filled beta-cristobalite-type TaCsN2 (Fd-3m)
functional: hybrid DFT (HSE06)
V/N: 21.9 Å3/atom

rhombohedral CdSiF6 (R-3)
functional: r2SCAN+D4+SOC
V/N: 12.0 Å3/atom